Computed values

Compound, Space group, Case, observed, Functional, Remark, Electron affinity [eV]
rhombohedral InAlPSb, R3m, "(11-20)-oriented surface, 8.5 Å thick film", -, r2SCAN+D3(BJ), -, 3.92
monoclinic In4P3As, Cm, "(010)-oriented surface, 4.2 Å thick film", -, HSE06@PBE, -, 3.30
Mg3STe2, P3m1, "(11-20) surface, 4.4 Å film", -, PBE+D4, -, 3.26
rhombohedral Zn2SSe, R3m, "(11-20)-oriented surface, 7.8 Å thick film", -, RPBE, -, 3.47
tetragonal LaSi2TaO8, I-4m2, "(100)-oriented surface, 6.9 Å thick film", -, PBE0@PBE, -, 3.00
zircon-type HfSiO4, -, "(110)-oriented surface, 9.3 Å thick film", -, DFT-PBEsol, -, 3.40
PbSe, -, "(001)-oriented slab, ~9 Å thick", -, hybrid DFT (HSE06), -, 3.51
Mg4ZnO5, Immm, "(001) surface, 22.6 Å film", -, DFT-PBE, -, 2.81
wurtzite SiGe, -, "(11-20)-oriented surface, film thickness: 5.9 Å, termination: H", -, HSE06@PBE, -, 2.66
scrutinyite-type SnO2, -, "(010)-oriented surface, 5.8 Å thick film", SnO2 (P42/mnm): electron affinity = 4.9 eV, revPBE+D3(BJ), -, 6.08
trigonal In6As3SbP2, P31m, "(10-10)-oriented surface, 6.4 Å thick film", -, DFT-PBEsol, -, 4.28
rhombohedral BN, -, "nanosheet, 3L", "BN (cubic, F-43m): electron affinity = -0.3 eV", vdW-DF2, doubtful, 1.55
rhombohedral MgZnSe2, R3m, "(11-20)-oriented surface, 6.1 Å thick film", -, RPBE, -, 3.31
Al3In2GaTe3Se3, -, nanosheet, -, revPBE, doubtful, 3.12
γ-TeO2, P212121, "(010)-oriented surface, 5.1 Å thick film", -, DFT-PBE, -, 2.79
ZrO2, -, "(010)-oriented slab, about 8 Å thick, with titanium in place of the outermost zirconium", -, TPSS, -, 2.55
2H-SiC, P63mc, "(11-20)-oriented surface, film thickness: 9.2 Å, termination: H", -, MS2, -, 2.15
B2 KCl, -, "(110)-oriented surface, 10.9 Å thick film", "KCl (Fm-3m): electron affinity = 0.38 eV (single crystal, additively coloured crystal with K colloids, 300-450 C, assuming metal work function 2.2 eV, electronic conductivity temperature dependence)", PBE+D4, -, 1.21
CdI2-type HfSe2, -, "nanosheet, 4L", -, hybrid DFT (HSE06), -, 4.90
trigonal Zn4SSe2Te, P3m1, "(11-20)-oriented surface, 10.0 Å thick film", -, DFT-PBEsol, -, 3.69
trigonal Hg2ZnS2Se, P3m1, "(11-20)-oriented surface, 8.3 Å thick film", -, DFT-PBE, -, 4.67
berndtite (SnS2), P-3m1, "nanosheet, 2L", "SnS2 (P-3m1): electron affinity = 4.16 eV (single crystal, 300 K, slight surface contamination, possible band bending, XPS and IPES)", hybrid DFT (HSE06), -, 5.00
wurtzite MgTe, -, "(10-10)-oriented surface, 7.9 Å thick film", -, PBEsol+D3, -, 3.35
orthorhombic HfSnS4, Imma, "(110)-oriented surface, 7.7 Å thick film", -, HSE06@PBE, -, 4.94
Ge2Sc2SeTe4, Cm, "(010) surface, 11.5 Å film", -, rSCAN, -, 3.84
rhombohedral Bi2Te3, R-3m, "nanosheet, 2L", Bi2Te3 (R-3m): electron affinity = 5.2 eV, PBEsol+D3(BJ), -, 4.34
monoclinic Mg5CdO6, C2/m, "(100)-oriented surface, 9.2 Å thick film", -, DFT-PBE, -, 3.44
LaI3, R-3, "sheet, 2 layers", -, vdW-DF-cx, -, 3.81
chalcopyrite MgSiP2, I-42d, "(110) surface, 16.2 Å film", -, DFT-PBEsol, -, 4.34
trirutile MgBi2O6, -, "(100)-oriented surface, 9.7 Å thick film", -, r2SCAN0, -, 6.82
monoclinic Mg3ZnO4, C2/m, "(010)-oriented surface, 7.5 Å thick film", -, DFT-PBE, -, 3.37
monoclinic SiO2, P21, "(100)-oriented surface, 4.4 Å thick film", SiO2 (phase not stated): electron affinity = 0.9 eV, RPBE, -, 2.50